DFT results

Compound	Case	Method	Remark	log10 of the rate coefficient in s⁻¹ for crossing the barrier out of the adsorbed state at 800 °C	log10 of the rate coefficient in s⁻¹ for crossing the barrier out of the adsorbed state at 1000 °C
H-covered Si(001)-2×1	reaction SiHCl3(g) + H* → SiHCl2* + HCl(g) (exchange with a surface group; the two bonds swap partners) at a surface Ge atom next to Si, 2.36 nm² cell	transition-state theory on ωB97M-V//r2SCAN+rVV10	not checked against measurements	3.8	5.2